Computed values

Formula	Space group	System	Theory	Remark	Result
Al(Me-amd)(CH3) adsorbed on Al/Cu-terminated θ-CuAl2(101)	-	Me-amd: N,N'-dimethylacetamidinate	rev-vdW-DF2	this method missed its lab check	ΔE_f [Al(s), CH4(g), NH3(g), H2(g) reference] 2.78 eV
heavily sulfur-doped 3C-SiC (F-43m, doping concentration 3.0×10²¹ cm⁻³, 6.25% Si-site substitution)	-	non-SOC calculation, ordered array of charge-neutral dopants, undoped r2SCAN cell parameters, dopant point group 3m	HSE06 on r2SCAN geometries	not checked against measurements; another form is close in energy, and other methods may prefer it	change in energy with doping of the lowest level arising from valence band edge splitting -0.143 eV; spectral weight of the lowest VBM-derived level 62 %; doping shift ΔE_v of the second-lowest-energy component of the split VB edge 0.053 eV; spectral weight of the second-lowest sublevel of the split valence band edge 21 %; doping-induced shift of the third-lowest level into which the valence band edge splits 0.958 eV; spectral weight of the third-lowest VBM-derived level 8 %
adsorbed CH3OH splitting into adsorbed CH3 and OH on Mo(110) predosed with 2.3 (Cp) per nm²	-	surface cell area 1.75 nm²	r2SCAN+rVV10//rev-vdW-DF2	the same calculation in rev-vdW-DF2 missed its lab check on clean surfaces' barriers; the clean surface's cell may differ in width	transition-state energy relative to that on the clean surface, both referenced to the gas phase -0.05 eV
oxygen vacancy (V_O) in the vicinity of the Al2O3/Al0.25Ga0.75N(0001) interface	-	2.7 Å into the amorphous Al2O3 from interface 1, the Ga face, (0001), of Al0.25Ga0.75N against Al2O3, total charge +2, reaction: H in the O vacancy + H on a nearby anion → the vacancy + H2	HISS	one path at one site in one model; the products have a lower arrangement; not checked against measurements	reverse barrier 0.59 eV; energy of reaction (final minus initial state) 0.60 eV
nitrogen adatom on the (110) face of RuAl with both aluminum and ruthenium in the terminating layer	-	-	r2SCAN+rVV10//rev-vdW-DF2	the same calculation in rev-vdW-DF2 missed its lab check; the slab's lower magnetic state isn't used	formation energy ΔE_f with respect to gaseous NH3 and H2 -0.07 eV
dissociation of adsorbed SiHCl3 into SiHCl2* and Cl* on the Co/Si-terminated (100) surface of CoSi at a Cp precoverage of 1.9 nm⁻²	-	surface cell area 1.56 nm²	harmonic transition-state theory on r2SCAN+rVV10//rev-vdW-DF2	the same calculation in rev-vdW-DF2 missed its lab check on clean surfaces' barriers; DFT didn't follow the whole path; the slab's lower magnetic state isn't used	log₁₀ of the forward rate constant k_f (s⁻¹) at 200 °C 9.2; log₁₀ of the forward rate constant k_f (s⁻¹) at 300 °C 9.8; log₁₀ of the forward rate constant k_f (s⁻¹) at 400 °C 10.1; log₁₀(k_−1/s⁻¹), reverse step, per site with θ = 1 for each reacting adsorbate, T = 300 °C -3.4
hydroxylated α-Al2O3(0001), with 15.3 bridging OH per nm²	-	reaction O-H* + SiMeCl3 → O-SiMeCl2* + HCl (first ligand exchange), 1.37 nm² cell	transition-state theory on HSE06-D3(BJ)//r2SCAN+rVV10	r2SCAN+rVV10 missed its lab check on barriers	log10(k/s⁻¹) from the adsorbed state at 300 °C 3.5; log10(k/s⁻¹) from the adsorbed state at 400 °C 4.8
initially bare α-quartz SiO2(0001), closed by siloxane bridges, after replacing 2.8 O per nm² by 2 Cl each	-	reaction O(surface) + Cl2(g) → 2 Cl(surface) + 1/2 O2(g), 1.44 nm² cell	HSE06//r2SCAN+rVV10	not checked against measurements; a rebuilt layer, which a real surface needn't reach	mean ΔE_rxn from zero up to this coverage 0.45 eV
Ga substituting for Si near the Si3N4/Al0.25Ga0.75N interfaces on both polar faces	-	d = 1.9 Å into a-Si3N4 from the metal-polar (0001) Al0.25Ga0.75N interface (#1), 4 N nearest neighbours	TASK	one site in one model; shallow levels aren't counted; includes a wider rearrangement of the stack; the defect moves or rebonds away from this site	stable charge state at the VBM of Al0.25Ga0.75N 1 e; equilibrium charge state with E_F at the conduction band edge of Al0.25Ga0.75N -1 e
pristine (-111) facet of m-ZrO2	-	C atom (bonded to 3 H and In; C-In 2.16 Å) of intact adsorbed InMe3, 0.75 nm⁻² coverage	r2SCAN ΔSCF on r2SCAN+rVV10 geometries	not checked against measurements	chemical shift ΔE_b of the C 1s core level relative to C with 3 H and one In as bonded neighbours in an isolated In(CH3)3 molecule -1.02 eV; initial-state part of the C 1s shift relative to C bonded to 3 H and In in gaseous InMe3 -0.09 eV; screening part of the carbon 1s chemical shift, ref. C bound to 3 H and In in gaseous TMIn -0.93 eV
wurtzite-structure AlN with 25% of its cation sites occupied by Dy	-	0 GPa, one Al36Dy12N48 quasirandom supercell, lowest of the unconstrained ferroelectric switching paths found, 48 formula units	HSE06 on r2SCAN+rVV10 geometries	not checked against measurements	energy barrier to polarisation reversal, ΔE_b 55.2 meV per formula unit
Ti-substituted Hf0.5Zr0.5O2 with the tetragonal P42/nmc structure and an Ti cation fraction of 12.5%	-	epitaxially strained to the (001) plane of the polar phase at -2% biaxial strain, in its own lowest-energy orientation, single Hf14Zr14Ti4O64 SQS	HSE06 on r2SCAN+rVV10 geometries	not checked against measurements; the tetragonal cell is distorted, and is tetragonal only on average	highest occupied level relative to that of the polar Pca2_1 film, aligned at the anions -0.17 eV; CBM position referenced to the CBM of the polar Pca21 film, using anion alignment 0.15 eV
amorphous Al2O3 on amorphous InGaZnO4	-	O atom (bonded to 3 Al at 1.73 to 1.95 Å; 3.0 Å from the defect's centre; 3.1 Å into the amorphous Al2O3 from the interface) at an O vacancy with added Cl (charge +1; 2.1 Å into the amorphous Al2O3 from the interface) in a stack	HSE06 ΔSCF	atoms' shifts narrowly missed their lab check; one small model of the interface; includes a wider rearrangement of the stack	O 1s core-level shift with respect to the mean binding energy in the interior of a-Al2O3 without the defect 0.56 eV
parallel-stacked CdCl2 on top of ZrSe2, halfway from AbC AbC to AbC BcA stacking	-	anion positions in capital letters, lowest plane first, strained to remove the lattice mismatch	HSE06-D3(BJ) on r2SCAN+rVV10 geometries	not checked against measurements; sensitive to the layer spacing, which this method didn't relax	relative energy with respect to AbC AbC stacking 24.75 meV per unit cell
amorphous indium gallium tin oxide (In:Ga:Sn = 4:1:1 in atomic ratio) with interstitial hydrogen	-	-	HISS	a learned potential made the glass; not checked against measurements; some of its traps are shallow in r2SCAN, and may ionise in a larger cell	SD of the (+1/-1) CTL over sites 0.31 eV; site-to-site standard deviation of the +1/-1 thermodynamic transition level, allowing any energy-lowering hop in each charge state 0.30 eV
Pmc21 MgZnO2 doped with 2.6×10^21 cm^-3 Ce on Mg sites (12.5% substitution)	-	periodically doped ordered alloy, neutral impurities, r2SCAN cell parameters from before doping, excluding SOC	TASK on r2SCAN geometries	not checked against measurements	spectral weight retained by the unfolded band at E_F 69 %; Ce contribution to the band at the Fermi level 30 %; host band weight on the substitution site before doping (at the Fermi surface) 0.8 %
monoclinic HfO2	-	Nb–O defect pair (Nb_Hf–O_i), charge 0, spin 1/2, about C1 symmetry, nucleus: O with 3 Hf at 2.04 to 2.16 Å, 2.55 Å from the atom with the most spin	DD-PBE0 on HSE06 geometries	this charge is never the stable one	isotropic ¹⁷O hyperfine constant A_iso -7.24 MHz; ¹⁷O anisotropic HFCC A_aniso (A∥ = A_iso + 2A_aniso) -5.41 MHz; electric quadrupole interaction constant eQV_zz/h of O-17 0.93 MHz; spin-up minus spin-down electron count in the atom's Voronoi cell 0.029 electrons
amorphous InGaZnO4 surface model (OH coverage = 6.9 nm⁻²)	-	band of the C-C stretch of CH3 bonded to C (mixed with the twist of SiH2 bonded to N and O; Si-N stretch of NH bonded to C and Si; the 3rd highest in wavenumber of 4 such; one mode per cell) at the reacting site before the step O-SiH2(NHtBu)* + H2O → O-SiH2(OH)* + tBuNH2 (earlier: SiH2(NHtBu)2 binds at O-H and loses NHtBu as tBuNH2), cell area 1.2 nm²	rev-vdW-DF2	such values missed their lab check in r2SCAN+rVV10; one small patch, and a learned potential made the glass	harmonic vibrational frequency 806 cm⁻¹
NbB2	P6/mmm	W migration by the vacancy mechanism, on Nb's site, paired with a vacancy of Nb	PBEsol on r2SCAN geometries	not checked against measurements	solute–vacancy binding energy (positive = attractive) 0.17 eV
HfSi2	#63	C–vacancy defect pair (C_i–V_Hf)	r2SCAN	not checked against measurements	formation energy relative to the most stable C site in the extreme Hf-rich limit, where a native defect has zero formation energy 1.80 eV; formation energy relative to the most stable C site in the extreme Si-rich limit, where a native defect has zero formation energy 0.00 eV; formation energy above that of the most favorable C site, for chemical potentials at the middle of their allowed range 0.42 eV
wurtzite AlN with In on 8.33% of the cation sites and Gd on 8.33% of the cation sites	-	stress-free, one quasi-random Al40In4Gd4N48 cell, lowest unconstrained path found for polarization reversal in 48 formula units	r2SCAN	not checked against measurements	energy barrier to polarisation reversal, ΔE_b 78.8 meV per formula unit
h-BN	P63/mmc	Mg on B's site next to Si on B's site, at the measured lattice, charge 0	r2SCAN	such values missed their lab check, which had only other elements	initial-state B 1s core-level shift ΔE_B with respect to the perfect crystal for the atom at 2.2 Å from the defect centre -0.57 eV; initial-state B 1s core-level shift ΔE_B with respect to the perfect crystal for the atom at 2.3 Å from the defect centre -0.87 eV; B 1s BE(defective) − BE(pristine), initial state only, 2-atom mean for the lower-valued of 2 kinds of site at 3.3 Å from the defect centre 0.15 eV; B 1s BE shift vs. defect-free bulk in the initial-state approximation (single atom 3.3 Å from the defect centre, higher-valued of 2 environments at this distance) 0.92 eV; B 1s BE(defective) − BE(pristine), initial state only, 2-atom mean for the lower-valued of 2 kinds of site at 3.4 Å from the defect centre -0.98 eV; B 1s BE shift vs. defect-free bulk in the initial-state approximation (single atom 3.4 Å from the defect centre, higher-valued of 2 environments at this distance) 0.54 eV
gas-phase dissociative ionization e⁻ + NiF(iPr-amd) → Ni(iPr-amd) + F⁺ + 2 e⁻	-	iPr-amd: N,N'-diisopropylacetamidinato	r2SCAN-D4//ωB97X-D3(BJ)	not checked against measurements	0 K thermochemical limit for the reaction 22.82 eV
SiC	P63mc	Ga on Si's site at the C core of the Frank partial of vacancy type, 4H polytype, Burgers vector 1/4[0001], line along ⟨11-20⟩, fault plane (0001), lowest core structure found, one defect per 12.3 Å of line	HSE06 on r2SCAN geometries	not checked against measurements	most stable charge state at the dislocation core with the Fermi level at mid-gap -1 e; stable q (bulk site, E_F − E_V = E_g/2) -1 e; core-site defect level (+2/+1) above bulk E_v 0.84 eV; core-site defect level (+1/-1) above bulk E_v 1.45 eV; (0/-1) transition level above the bulk valence band maximum for the defect in bulk material 0.18 eV